Crystal, Space group, Theory, Formation energy from the elements [eV atom⁻¹]
AuAsS, Pca21, r2SCAN+D3(BJ), -0.14